First-principles data

- C32 F21 K7 Si3 (space group No. 1): r2SCAN+rVV10 net spin moment 0.0 Bohr magnetons per atom